Relaxed structures from a DFT study of Fe on Mo's site beside a vacancy of Se in free-standing monolayer 2H-MoSe2

They can include metastable forms and reference structures, such as a clean host or a free molecule. Learned potentials proposed many of the starting structures, and made any amorphous part.

A slab (FeMo35Se71, charge +2, net moment 2 μB), relaxed in r2SCAN+rVV10:
107
Lattice="19.822 0 0 -9.911 17.1663 0 0 0 19" pbc="T T F"
Se 3.315 1.94 7.815
Se 16.505 1.94 7.814
Se -1.681 4.79 7.812
Se 1.679 4.79 7.813
Se -6.59 13.32 7.841
Se 6.588 13.32 7.841
Se 9.91 13.31 7.842
Se -8.252 16.158 7.791
Se -4.952 16.213 7.842
Se 4.951 16.214 7.842
Se 8.252 16.159 7.792
Se 6.614 1.922 7.863
Se 9.91 1.916 7.879
Se 13.207 1.922 7.863
Se 4.965 4.777 7.882
Se 8.261 4.773 7.886
Se 11.559 4.773 7.886
Se 14.855 4.777 7.882
Se -3.315 7.632 7.875
Se -0.001 7.624 7.875
Se 3.313 7.632 7.875
Se 6.611 7.626 7.883
Se 9.91 7.621 7.889
Se 13.209 7.626 7.883
Se -4.957 10.48 7.878
Se -1.654 10.489 7.872
Se 1.653 10.489 7.872
Se 4.956 10.48 7.878
Se 8.257 10.469 7.872
Se 11.564 10.469 7.873
Se -3.301 13.349 7.864
Se 3.299 13.349 7.864
Se -0.001 13.353 7.871
Se -1.652 16.221 7.868
Se 1.651 16.221 7.868
Se -0.001 1.789 8.1
Fe 9.911 16.88 9.34
Mo 3.278 0.024 9.463
Mo 6.593 0.014 9.516
Mo 9.91 0.006 9.53
Mo 13.227 0.014 9.516
Mo 16.543 0.024 9.462
Mo -1.688 2.943 9.459
Mo 1.686 2.943 9.459
Mo 4.952 2.857 9.523
Mo 8.255 2.863 9.54
Mo 11.566 2.863 9.54
Mo 14.869 2.857 9.523
Mo -3.292 5.72 9.535
Mo -0.001 5.669 9.503
Mo 3.29 5.72 9.535
Mo 6.609 5.725 9.546
Mo 9.91 5.719 9.55
Mo 13.211 5.725 9.546
Mo -1.66 8.579 9.53
Mo 1.658 8.579 9.53
Mo 4.96 8.577 9.542
Mo 8.257 8.578 9.545
Mo 11.563 8.578 9.546
Mo 14.86 8.577 9.542
Mo -3.307 11.446 9.531
Mo -0.001 11.442 9.529
Mo 3.305 11.446 9.531
Mo 6.614 11.441 9.529
Mo 9.91 11.429 9.524
Mo 13.206 11.441 9.529
Mo -8.243 14.289 9.483
Mo -4.969 14.306 9.51
Mo -1.658 14.312 9.525
Mo 1.656 14.312 9.525
Mo 4.968 14.306 9.51
Mo 8.241 14.289 9.483
Se 3.23 1.924 11.147
Se 16.591 1.924 11.147
Se 4.996 16.231 11.15
Se -8.344 16.279 11.057
Se 8.343 16.279 11.056
Se 6.595 1.905 11.19
Se 9.91 1.905 11.197
Se 13.226 1.905 11.19
Se -1.628 4.745 11.189
Se 1.626 4.745 11.19
Se 4.95 4.761 11.189
Se 8.257 4.764 11.207
Se 11.564 4.764 11.207
Se 14.871 4.761 11.189
Se -3.302 7.627 11.196
Se -0.001 7.598 11.167
Se 3.3 7.627 11.196
Se 6.606 7.629 11.209
Se 9.91 7.627 11.208
Se 13.214 7.629 11.209
Se -4.959 10.495 11.192
Se -1.653 10.489 11.189
Se 1.651 10.489 11.189
Se 4.957 10.495 11.191
Se 8.261 10.492 11.196
Se 11.56 10.491 11.197
Se -6.616 13.363 11.176
Se -3.315 13.363 11.18
Se -0.001 13.358 11.183
Se 3.313 13.363 11.18
Se 6.614 13.363 11.176
Se 9.91 13.361 11.151
Se -4.998 16.231 11.15
Se -1.666 16.221 11.181
Se 1.664 16.22 11.181

A slab (FeMo35Se71, charge +2, net moment 4 μB), relaxed in r2SCAN+rVV10:
107
Lattice="19.822 0 0 -9.911 17.1663 0 0 0 19" pbc="T T F"
Se 3.325 1.924 7.832
Se 16.481 1.928 7.83
Se -1.681 4.794 7.835
Se 1.674 4.786 7.845
Se -8.191 16.132 7.777
Se 4.928 16.203 7.841
Se 8.227 16.166 7.809
Se 6.616 1.921 7.874
Se 9.906 1.915 7.886
Se 13.198 1.926 7.878
Se 4.96 4.78 7.894
Se 8.258 4.776 7.897
Se 11.556 4.776 7.898
Se 14.852 4.787 7.894
Se -3.312 7.633 7.898
Se -0.001 7.621 7.9
Se 3.31 7.633 7.894
Se 6.609 7.628 7.897
Se 9.907 7.625 7.899
Se 13.208 7.631 7.899
Se -4.951 10.477 7.893
Se -1.65 10.486 7.892
Se 1.653 10.486 7.892
Se 4.953 10.48 7.892
Se 8.255 10.474 7.889
Se 11.565 10.47 7.887
Se -6.577 13.308 7.856
Se -3.29 13.34 7.88
Se 0.002 13.348 7.885
Se 3.299 13.346 7.883
Se 6.587 13.32 7.854
Se 9.91 13.317 7.856
Se -4.93 16.201 7.851
Se -1.645 16.216 7.88
Se 1.646 16.217 7.881
Se -0.006 1.739 8.211
Fe 9.969 16.742 9.347
Mo 3.316 0.014 9.478
Mo 6.603 0.009 9.528
Mo 9.911 0.008 9.543
Mo 13.223 0.009 9.529
Mo 16.478 0.025 9.476
Mo 1.704 2.935 9.486
Mo 4.958 2.859 9.535
Mo 8.256 2.863 9.549
Mo 11.554 2.863 9.55
Mo 14.861 2.869 9.536
Mo 18.1 2.955 9.481
Mo -0.005 5.677 9.536
Mo -3.303 11.441 9.55
Mo 0.002 11.443 9.55
Mo 3.307 11.443 9.549
Mo 6.607 11.443 9.545
Mo 9.913 11.435 9.538
Mo 13.213 11.434 9.546
Mo -8.226 14.29 9.494
Mo -4.955 14.298 9.525
Mo -1.65 14.308 9.541
Mo 1.652 14.309 9.541
Mo 4.969 14.311 9.525
Mo 8.232 14.292 9.496
Mo -3.3 5.721 9.557
Mo 3.293 5.726 9.556
Mo 6.606 5.726 9.559
Mo 9.907 5.723 9.56
Mo 13.208 5.729 9.56
Mo -1.657 8.58 9.553
Mo 1.657 8.577 9.552
Mo 4.959 8.58 9.558
Mo 8.258 8.58 9.559
Mo 11.558 8.579 9.559
Mo 14.861 8.579 9.56
Se -8.297 16.26 11.084
Se 8.335 16.3 11.052
Se 3.254 1.913 11.166
Se 6.6 1.905 11.2
Se 9.905 1.906 11.211
Se 13.215 1.91 11.198
Se 16.559 1.915 11.165
Se -1.64 4.748 11.22
Se 1.635 4.744 11.215
Se 4.951 4.761 11.203
Se 8.255 4.765 11.217
Se 11.557 4.766 11.218
Se 14.861 4.768 11.208
Se -3.305 7.628 11.216
Se 0 7.604 11.195
Se 3.303 7.629 11.217
Se 6.607 7.629 11.222
Se 9.906 7.627 11.222
Se 13.209 7.632 11.223
Se -4.956 10.492 11.212
Se -1.65 10.49 11.211
Se 1.654 10.489 11.209
Se 4.957 10.494 11.211
Se 8.261 10.495 11.209
Se 11.559 10.492 11.211
Se -6.607 13.355 11.19
Se -3.305 13.358 11.198
Se 0.002 13.357 11.204
Se 3.314 13.363 11.194
Se 6.615 13.365 11.191
Se 9.912 13.37 11.16
Se -4.973 16.221 11.168
Se -1.659 16.22 11.196
Se 1.66 16.221 11.196
Se 4.973 16.224 11.178

A slab (FeMo35Se71, net moment 2 μB), relaxed in r2SCAN+rVV10:
107
Lattice="19.822 0 0 -9.911 17.1663 0 0 0 19" pbc="T T F"
Se 3.321 1.928 7.796
Se 16.5 1.928 7.797
Se -1.661 4.751 7.82
Se 1.661 4.75 7.821
Se -6.59 13.336 7.843
Se 6.588 13.335 7.843
Se -8.256 16.191 7.799
Se -4.938 16.206 7.826
Se 4.936 16.206 7.826
Se 8.253 16.19 7.798
Se -0.001 1.752 7.929
Se 6.613 1.919 7.859
Se 9.91 1.915 7.874
Se 13.208 1.919 7.859
Se 4.961 4.778 7.87
Se 8.26 4.777 7.884
Se 11.561 4.777 7.884
Se 14.86 4.778 7.87
Se -3.306 7.621 7.876
Se -0.001 7.618 7.868
Se 3.305 7.62 7.876
Se 6.608 7.633 7.887
Se 9.911 7.634 7.892
Se 13.213 7.633 7.887
Se -4.956 10.482 7.882
Se -1.652 10.481 7.874
Se 1.651 10.481 7.874
Se 4.954 10.482 7.882
Se 8.258 10.489 7.881
Se 11.563 10.489 7.881
Se -3.297 13.343 7.865
Se -0.001 13.345 7.869
Se 3.295 13.342 7.865
Se 9.91 13.347 7.851
Se -1.646 16.213 7.861
Se 1.645 16.213 7.861
Fe 9.909 16.966 9.337
Mo 3.321 0.043 9.448
Mo 16.499 0.041 9.449
Mo -1.633 2.845 9.423
Mo 1.632 2.844 9.423
Mo 6.602 0.002 9.506
Mo 9.91 0.002 9.523
Mo 13.219 0.002 9.506
Mo 4.945 2.864 9.508
Mo 8.255 2.863 9.532
Mo 11.566 2.863 9.532
Mo 14.876 2.864 9.508
Mo -3.287 5.7 9.522
Mo 0 5.678 9.498
Mo 3.287 5.7 9.522
Mo 6.604 5.725 9.54
Mo 9.911 5.725 9.546
Mo 13.217 5.725 9.54
Mo -4.952 8.575 9.541
Mo -1.651 8.57 9.529
Mo 1.65 8.57 9.529
Mo 4.951 8.575 9.541
Mo 8.257 8.589 9.546
Mo 11.564 8.589 9.546
Mo -3.302 11.441 9.531
Mo -0.001 11.438 9.529
Mo 3.3 11.441 9.531
Mo -6.609 11.454 9.532
Mo 6.608 11.453 9.532
Mo 9.91 11.456 9.528
Mo -8.234 14.317 9.482
Mo -4.959 14.309 9.506
Mo -1.652 14.307 9.521
Mo 1.651 14.307 9.521
Mo 4.958 14.309 9.506
Mo 8.232 14.316 9.482
Se -8.346 16.339 11.024
Se 8.343 16.337 11.025
Se 3.229 1.914 11.133
Se 16.593 1.913 11.132
Se 9.91 13.404 11.148
Se -4.986 16.232 11.144
Se 4.984 16.232 11.145
Se 6.587 1.903 11.172
Se 9.911 1.905 11.186
Se 13.234 1.903 11.172
Se -1.608 4.682 11.152
Se 1.607 4.681 11.152
Se 4.939 4.756 11.181
Se 8.253 4.764 11.197
Se 11.568 4.764 11.197
Se 14.882 4.755 11.181
Se -3.291 7.603 11.188
Se -0.001 7.587 11.169
Se 3.29 7.603 11.188
Se 6.602 7.629 11.202
Se 9.911 7.634 11.204
Se 13.219 7.629 11.202
Se -4.955 10.494 11.19
Se -1.651 10.48 11.187
Se 1.649 10.48 11.186
Se 4.954 10.494 11.19
Se 8.261 10.509 11.194
Se 11.56 10.509 11.194
Se -6.614 13.384 11.174
Se -3.31 13.361 11.175
Se -0.001 13.353 11.18
Se 3.309 13.361 11.175
Se 6.612 13.384 11.174
Se -1.662 16.218 11.174
Se 1.661 16.218 11.174

A slab (FeMo35Se71, net moment 4 μB), relaxed in r2SCAN+rVV10:
107
Lattice="19.822 0 0 -9.911 17.1663 0 0 0 19" pbc="T T F"
Se 3.316 1.921 7.808
Se 16.504 1.92 7.808
Se -1.676 4.82 7.801
Se 1.674 4.817 7.802
Se -6.59 13.317 7.842
Se 6.587 13.316 7.842
Se 9.91 13.295 7.849
Se -8.261 16.146 7.798
Se 8.256 16.144 7.797
Se -4.955 16.202 7.842
Se 4.953 16.202 7.842
Se 6.607 1.915 7.866
Se 9.91 1.911 7.88
Se 13.213 1.916 7.866
Se 4.957 4.778 7.877
Se 8.258 4.768 7.887
Se 11.562 4.768 7.887
Se 14.864 4.778 7.878
Se -3.311 7.647 7.872
Se -0.001 7.649 7.869
Se 3.309 7.646 7.872
Se 6.606 7.625 7.885
Se 9.91 7.619 7.891
Se 13.214 7.625 7.885
Se -4.953 10.484 7.88
Se -1.652 10.499 7.874
Se 1.65 10.499 7.874
Se 4.951 10.483 7.88
Se 8.252 10.466 7.879
Se 11.568 10.466 7.879
Se -3.3 13.349 7.87
Se 3.298 13.348 7.87
Se -0.001 13.357 7.874
Se -1.653 16.217 7.87
Se 1.651 16.217 7.871
Se -0.002 1.797 8.12
Mo -1.69 2.965 9.432
Mo 1.687 2.962 9.433
Fe 9.907 16.859 9.359
Mo 3.294 0.014 9.462
Mo 6.591 0.003 9.516
Mo 9.91 0.003 9.531
Mo 13.229 0.003 9.517
Mo 16.526 0.012 9.463
Mo 4.941 2.859 9.514
Mo 8.253 2.858 9.537
Mo 11.568 2.858 9.538
Mo 14.879 2.859 9.514
Mo -3.29 5.739 9.526
Mo -0.001 5.711 9.499
Mo 3.288 5.738 9.526
Mo 6.603 5.721 9.541
Mo 9.91 5.714 9.547
Mo 13.217 5.721 9.542
Mo -4.955 8.582 9.541
Mo -1.657 8.592 9.529
Mo 1.655 8.592 9.529
Mo 4.953 8.581 9.541
Mo 8.254 8.572 9.545
Mo 11.566 8.572 9.545
Mo -6.603 11.439 9.532
Mo -3.303 11.446 9.534
Mo 3.301 11.446 9.534
Mo 6.601 11.438 9.532
Mo 9.91 11.417 9.528
Mo -0.001 11.45 9.533
Mo 8.242 14.248 9.488
Mo 11.577 14.249 9.488
Mo -4.968 14.301 9.513
Mo -1.655 14.311 9.528
Mo 1.653 14.311 9.528
Mo 4.965 14.3 9.514
Se 3.218 1.915 11.134
Se 16.604 1.914 11.134
Se -8.346 16.265 11.059
Se 8.342 16.262 11.06
Se 6.582 1.903 11.18
Se 9.91 1.904 11.193
Se 13.238 1.903 11.181
Se -1.626 4.759 11.177
Se 1.625 4.757 11.176
Se 4.936 4.76 11.179
Se 8.252 4.76 11.2
Se 11.568 4.76 11.201
Se 14.884 4.76 11.179
Se -3.298 7.633 11.193
Se -0.001 7.618 11.168
Se 3.296 7.632 11.193
Se 6.6 7.624 11.203
Se 9.91 7.622 11.203
Se 13.22 7.624 11.203
Se -4.954 10.494 11.194
Se -1.651 10.495 11.191
Se 1.649 10.495 11.191
Se 4.952 10.493 11.194
Se 8.255 10.484 11.194
Se 11.565 10.485 11.194
Se 9.91 13.342 11.157
Se -6.614 13.357 11.183
Se -3.314 13.362 11.181
Se -0.001 13.361 11.187
Se 3.311 13.362 11.182
Se 6.611 13.356 11.183
Se -5 16.225 11.152
Se -1.667 16.22 11.181
Se 1.665 16.22 11.181
Se 4.997 16.224 11.153

A slab (FeMo35Se71, net moment 4 μB), relaxed in r2SCAN+rVV10:
107
Lattice="19.822 0 0 -9.911 17.1663 0 0 0 19" pbc="T T F"
Se 3.344 1.893 7.8
Se 6.625 1.91 7.84
Se 9.91 1.907 7.839
Se 13.195 1.91 7.839
Se 16.476 1.891 7.8
Se -1.673 4.796 7.798
Se 1.672 4.795 7.8
Se 8.262 4.771 7.839
Se 11.558 4.771 7.839
Se 6.61 7.633 7.839
Se 9.91 7.631 7.842
Se 13.211 7.634 7.839
Se -3.312 7.656 7.828
Se 3.31 7.655 7.828
Se -4.949 10.488 7.839
Se -1.647 10.489 7.837
Se 1.645 10.489 7.836
Se 4.947 10.488 7.839
Se 8.257 10.489 7.839
Se 11.563 10.489 7.839
Se -6.571 13.321 7.818
Se -3.291 13.345 7.839
Se -0.001 13.349 7.839
Se 3.288 13.345 7.839
Se 6.569 13.321 7.818
Se -4.931 16.199 7.839
Se -1.646 16.211 7.838
Se 1.643 16.211 7.837
Se 4.927 16.198 7.838
Se 4.958 4.783 7.857
Se 14.862 4.783 7.857
Se -0.001 7.611 7.864
Se 9.91 13.354 7.869
Se -8.224 16.199 7.858
Se 8.22 16.198 7.858
Mo 3.368 0.023 9.501
Mo 9.91 -0.001 9.498
Mo 16.45 0.02 9.5
Se -0.002 1.573 9.505
Mo 4.978 2.851 9.5
Mo 8.268 2.863 9.498
Mo 11.552 2.863 9.498
Mo 14.843 2.851 9.499
Mo 1.888 2.999 9.501
Mo 17.931 3.003 9.501
Mo -0.001 5.67 9.5
Mo 6.619 5.731 9.498
Mo 9.91 5.723 9.497
Mo 13.202 5.731 9.498
Mo -3.302 5.776 9.499
Mo 3.301 5.776 9.499
Mo -4.957 8.588 9.498
Mo -1.666 8.59 9.498
Mo 1.664 8.59 9.498
Mo 4.955 8.588 9.498
Mo 8.257 8.587 9.497
Mo 11.564 8.587 9.497
Mo -6.599 11.437 9.498
Mo -3.295 11.441 9.498
Mo -0.001 11.442 9.498
Mo 3.293 11.441 9.497
Mo 6.596 11.437 9.497
Mo 9.91 11.431 9.497
Mo -8.168 14.272 9.498
Mo -4.946 14.285 9.498
Mo -1.646 14.305 9.498
Mo 1.644 14.305 9.498
Mo 4.943 14.285 9.498
Mo 8.166 14.272 9.498
Fe 9.909 16.41 9.499
Mo -3.288 17.164 9.499
Mo 3.286 17.164 9.498
Se 4.959 4.784 11.141
Se 14.861 4.784 11.141
Se -0.001 7.612 11.133
Se 9.91 13.353 11.127
Se -8.225 16.197 11.141
Se 8.22 16.196 11.141
Se 3.345 1.892 11.202
Se 6.627 1.909 11.158
Se 9.91 1.907 11.158
Se 13.194 1.909 11.158
Se 16.475 1.891 11.2
Se -1.675 4.798 11.201
Se 1.674 4.797 11.2
Se 8.263 4.771 11.157
Se 11.558 4.771 11.157
Se 6.61 7.634 11.156
Se 9.91 7.632 11.152
Se 13.21 7.634 11.156
Se -3.312 7.657 11.168
Se 3.31 7.657 11.168
Se -4.949 10.488 11.156
Se -1.647 10.49 11.159
Se 1.645 10.49 11.159
Se 4.947 10.488 11.156
Se 8.257 10.489 11.156
Se 11.563 10.489 11.156
Se -6.571 13.32 11.178
Se -3.29 13.345 11.157
Se -0.001 13.349 11.156
Se 3.288 13.345 11.156
Se 6.569 13.32 11.178
Se -4.929 16.197 11.159
Se -1.645 16.21 11.159
Se 1.643 16.21 11.159
Se 4.926 16.197 11.159

A slab (FeMo35Se71, net moment 6 μB), relaxed in r2SCAN+rVV10:
107
Lattice="19.822 0 0 -9.911 17.1663 0 0 0 19" pbc="T T F"
Se 3.308 1.917 7.843
Se 16.493 1.906 7.85
Se -1.663 4.879 7.788
Se -8.179 16.118 7.764
Se 6.606 1.915 7.895
Se 9.904 1.91 7.909
Se 13.198 1.909 7.894
Se 1.671 4.809 7.854
Se 4.952 4.776 7.913
Se 8.254 4.768 7.917
Se 11.557 4.766 7.913
Se 14.861 4.782 7.896
Se 3.31 7.644 7.91
Se 6.604 7.624 7.919
Se 9.906 7.618 7.918
Se 13.211 7.627 7.908
Se -3.314 7.665 7.894
Se 0.008 7.66 7.905
Se -4.95 10.487 7.903
Se -1.647 10.504 7.903
Se 1.654 10.501 7.91
Se 4.952 10.484 7.914
Se 8.251 10.467 7.91
Se 11.568 10.464 7.902
Se -6.58 13.307 7.87
Se -3.291 13.346 7.896
Se 3.297 13.344 7.907
Se 6.591 13.323 7.877
Se 9.911 13.296 7.866
Se 0.002 13.355 7.906
Se -4.928 16.196 7.866
Se -1.647 16.214 7.901
Se 1.643 16.214 7.905
Se 4.92 16.186 7.855
Se 8.254 16.178 7.852
Se -0.027 1.793 8.189
Fe 10.03 16.755 9.365
Mo 6.601 0.002 9.547
Mo 1.688 2.943 9.478
Mo 4.941 2.851 9.547
Mo 14.862 2.86 9.534
Mo -1.738 3.065 9.451
Mo -0.006 5.725 9.532
Mo -3.291 5.754 9.539
Mo -4.955 14.297 9.538
Mo 4.96 14.307 9.548
Mo 8.258 14.251 9.515
Mo 11.579 14.254 9.505
Mo 6.542 17.137 9.505
Mo -6.6 17.157 9.483
Mo 9.906 0.003 9.564
Mo 8.25 2.857 9.568
Mo 11.559 2.855 9.566
Mo 3.289 5.738 9.566
Mo 6.602 5.719 9.575
Mo 9.908 5.714 9.575
Mo 13.215 5.722 9.563
Mo -4.959 8.59 9.564
Mo -1.657 8.6 9.558
Mo 1.659 8.598 9.567
Mo 4.955 8.583 9.577
Mo 8.255 8.572 9.575
Mo 11.563 8.572 9.57
Mo -3.302 11.448 9.562
Mo 3.304 11.445 9.57
Mo 6.603 11.442 9.564
Mo 9.915 11.422 9.553
Mo 13.22 11.431 9.557
Mo 0.001 11.452 9.567
Mo -1.653 14.309 9.56
Mo 1.65 14.309 9.564
Mo 3.308 17.162 9.551
Se 16.593 1.906 11.142
Se -8.293 16.241 11.111
Se 8.366 16.308 11.054
Se 3.224 1.901 11.164
Se 6.585 1.902 11.213
Se 9.906 1.905 11.225
Se 13.232 1.907 11.209
Se -1.641 4.795 11.228
Se 1.62 4.756 11.208
Se 4.937 4.755 11.212
Se 8.253 4.76 11.231
Se 11.569 4.761 11.225
Se 14.885 4.765 11.196
Se -3.304 7.64 11.215
Se -0.001 7.63 11.202
Se 3.298 7.633 11.232
Se 6.604 7.623 11.236
Se 9.911 7.622 11.231
Se 13.218 7.623 11.225
Se -4.954 10.494 11.222
Se -1.652 10.498 11.223
Se 1.65 10.499 11.229
Se 4.957 10.496 11.23
Se 8.26 10.488 11.221
Se 11.566 10.483 11.219
Se 9.919 13.345 11.183
Se -6.611 13.35 11.199
Se -3.311 13.359 11.213
Se -0.002 13.36 11.223
Se 3.311 13.359 11.216
Se 6.622 13.366 11.21
Se -4.983 16.217 11.18
Se -1.665 16.218 11.215
Se 1.655 16.219 11.216
Se 4.963 16.206 11.216

A slab (FeMo35Se71, charge +1, net moment 1 μB), relaxed in r2SCAN+rVV10:
107
Lattice="19.822 0 0 -9.911 17.1663 0 0 0 19" pbc="T T F"
Se 3.307 1.932 7.801
Se 16.523 1.931 7.805
Se -1.663 4.761 7.802
Se 1.667 4.766 7.799
Se -6.603 13.341 7.843
Se 6.596 13.336 7.841
Se 9.91 13.328 7.838
Se -8.287 16.203 7.805
Se -4.953 16.213 7.83
Se 4.947 16.21 7.831
Se 8.276 16.194 7.8
Se 0.006 1.797 7.892
Se 6.61 1.919 7.856
Se 9.911 1.916 7.874
Se 13.214 1.919 7.858
Se 4.962 4.775 7.865
Se 8.261 4.773 7.881
Se 11.563 4.772 7.882
Se 14.863 4.771 7.867
Se -3.309 7.622 7.869
Se 0 7.627 7.857
Se 3.309 7.625 7.866
Se 6.61 7.628 7.879
Se 9.912 7.626 7.886
Se 13.212 7.626 7.88
Se -4.96 10.484 7.876
Se -1.656 10.488 7.866
Se 1.652 10.489 7.865
Se 4.957 10.483 7.874
Se 8.258 10.479 7.873
Se 11.563 10.479 7.874
Se -3.305 13.35 7.862
Se 3.3 13.349 7.86
Se -0.002 13.352 7.865
Se -1.652 16.219 7.861
Se 1.649 16.219 7.862
Fe 9.894 17.04 9.339
Mo -1.604 2.874 9.422
Mo 1.614 2.883 9.417
Mo 3.285 0.032 9.45
Mo 6.592 0.009 9.507
Mo 9.91 0.005 9.523
Mo 13.227 0.008 9.508
Mo 16.534 0.021 9.453
Mo 4.941 2.861 9.505
Mo 8.253 2.862 9.531
Mo 11.57 2.861 9.532
Mo 14.884 2.858 9.509
Mo -3.284 5.698 9.516
Mo 0.002 5.676 9.481
Mo 3.285 5.703 9.514
Mo 6.604 5.723 9.536
Mo 9.912 5.72 9.543
Mo 13.221 5.72 9.537
Mo -1.654 8.574 9.519
Mo 1.654 8.574 9.518
Mo 4.955 8.575 9.533
Mo 8.258 8.582 9.541
Mo 11.564 8.582 9.542
Mo 14.867 8.575 9.535
Mo -3.307 11.445 9.525
Mo -0.001 11.442 9.522
Mo 3.304 11.445 9.524
Mo 9.91 11.445 9.524
Mo 6.613 11.45 9.526
Mo 13.206 11.452 9.527
Mo -8.263 14.312 9.482
Mo -4.971 14.315 9.505
Mo -1.658 14.311 9.519
Mo 1.654 14.311 9.519
Mo 4.966 14.312 9.504
Mo 8.255 14.306 9.48
Se -8.371 16.341 11.029
Se 8.356 16.324 11.035
Se 3.206 1.926 11.122
Se 16.62 1.916 11.122
Se -5 16.237 11.144
Se 4.994 16.232 11.145
Se 6.582 1.906 11.175
Se 9.91 1.906 11.187
Se 13.24 1.904 11.177
Se -1.596 4.697 11.152
Se 1.602 4.702 11.153
Se 4.937 4.756 11.176
Se 8.253 4.763 11.196
Se 11.57 4.763 11.197
Se 14.887 4.753 11.179
Se -3.291 7.606 11.18
Se 0 7.591 11.155
Se 3.291 7.607 11.18
Se 6.602 7.627 11.198
Se 9.911 7.628 11.201
Se 13.22 7.626 11.199
Se -4.959 10.495 11.185
Se -1.653 10.484 11.179
Se 1.65 10.484 11.179
Se 4.956 10.494 11.184
Se 8.26 10.499 11.19
Se 11.56 10.499 11.191
Se -6.626 13.384 11.169
Se -3.317 13.364 11.172
Se -0.002 13.356 11.176
Se 3.313 13.362 11.172
Se 6.62 13.379 11.168
Se 9.909 13.38 11.156
Se -1.667 16.221 11.173
Se 1.663 16.22 11.173

A slab (FeMo35Se71, charge +1, net moment 3 μB), relaxed in r2SCAN+rVV10:
107
Lattice="19.822 0 0 -9.911 17.1663 0 0 0 19" pbc="T T F"
Se 3.335 1.928 7.809
Se 16.486 1.928 7.808
Se -1.676 4.783 7.827
Se 1.674 4.781 7.828
Se -6.582 13.32 7.843
Se 6.58 13.319 7.843
Se -8.229 16.157 7.792
Se -4.938 16.206 7.839
Se 4.936 16.206 7.839
Se 8.227 16.157 7.792
Se 6.618 1.92 7.863
Se 9.91 1.915 7.877
Se 13.202 1.92 7.863
Se 4.964 4.782 7.882
Se 8.261 4.776 7.886
Se 11.559 4.776 7.886
Se 14.857 4.782 7.882
Se -3.311 7.631 7.881
Se -0.001 7.622 7.882
Se 3.309 7.631 7.881
Se 6.61 7.63 7.887
Se 9.91 7.628 7.892
Se 13.211 7.63 7.887
Se -4.954 10.48 7.884
Se -1.652 10.485 7.879
Se 1.65 10.484 7.879
Se 4.953 10.48 7.884
Se 8.257 10.478 7.878
Se 11.564 10.478 7.878
Se -3.296 13.343 7.869
Se -0.001 13.348 7.875
Se 3.294 13.343 7.869
Se 9.91 13.328 7.853
Se -1.647 16.215 7.867
Se 1.646 16.215 7.867
Se -0.001 1.75 8.133
Fe 9.91 16.821 9.341
Mo 3.313 0.03 9.463
Mo 6.603 0.007 9.515
Mo 9.91 0.004 9.529
Mo 13.217 0.007 9.515
Mo 16.507 0.03 9.463
Mo 1.704 2.914 9.456
Mo 4.958 2.861 9.519
Mo 8.258 2.864 9.537
Mo 11.563 2.864 9.537
Mo 14.863 2.861 9.519
Mo 18.117 2.915 9.455
Mo -3.294 5.721 9.538
Mo -0.001 5.681 9.516
Mo 3.292 5.721 9.538
Mo 6.61 5.727 9.545
Mo 9.91 5.722 9.548
Mo 13.211 5.727 9.546
Mo -1.657 8.576 9.537
Mo 1.655 8.576 9.537
Mo 4.957 8.578 9.545
Mo 8.257 8.584 9.547
Mo 11.563 8.584 9.547
Mo 14.864 8.578 9.546
Mo -3.303 11.443 9.536
Mo -0.001 11.441 9.536
Mo 3.301 11.443 9.536
Mo 6.61 11.444 9.533
Mo 9.91 11.439 9.528
Mo 13.211 11.444 9.534
Mo -8.222 14.297 9.486
Mo -4.961 14.303 9.513
Mo -1.654 14.309 9.528
Mo 1.652 14.309 9.528
Mo 4.959 14.302 9.513
Mo 8.221 14.297 9.485
Se 9.91 13.38 11.146
Se -8.326 16.286 11.052
Se 8.324 16.285 11.051
Se 3.255 1.917 11.152
Se 6.6 1.905 11.184
Se 9.91 1.906 11.193
Se 13.221 1.905 11.184
Se 16.567 1.917 11.151
Se -1.632 4.731 11.187
Se 1.631 4.73 11.187
Se 4.951 4.761 11.188
Se 8.258 4.765 11.204
Se 11.563 4.765 11.204
Se 14.87 4.761 11.188
Se -3.301 7.623 11.201
Se -0.001 7.6 11.179
Se 3.3 7.622 11.2
Se 6.607 7.63 11.208
Se 9.91 7.63 11.206
Se 13.214 7.63 11.208
Se -4.957 10.494 11.196
Se -1.652 10.487 11.195
Se 1.65 10.487 11.195
Se 4.955 10.494 11.195
Se 8.262 10.499 11.198
Se 11.559 10.498 11.198
Se -6.609 13.364 11.181
Se -3.31 13.36 11.183
Se -0.001 13.356 11.187
Se 3.308 13.36 11.183
Se 6.607 13.364 11.181
Se -4.982 16.227 11.153
Se -1.661 16.219 11.182
Se 1.66 16.219 11.182
Se 4.981 16.227 11.153
